First-principles data

Task: estimate the the learned potential PET-MAD (on structures that it relaxed and DFT didn't) result for Ir3Os6Ta (space group P21/m) (ion: Ir, by: vacancy).
Answer: vacancy-mediated Ir migration barrier (MLIP) 2.97 eV